1. Ca₂Cu₄AlGe₃ in C222, orthorhombic: HSEsol average DOS within approximately ±0.4 eV of the Fermi level 0.322 states/eV per atom
2. ScPdIn₅ in P4/mmm, tetragonal: GGA-PBEsol average DOS within approximately ±0.4 eV of the Fermi level 0.404 states/eV per atom